When N on O's site in amorphous InGaZnO4 (cooled at 270 K/ps) (at an O site originally bonded to Zn at 1.93 Å, In at 2.06 Å, In at 2.13 Å) is calculated with HSE06 (relaxed in HSE06) (remark: a learned potential made the glass; not checked against measurements, and a related check on crystals missed; one site in one model), the transition level below conduction band (0/-1) is -0.05 eV and the transition level above valence band (0/-1) is 2.56 eV.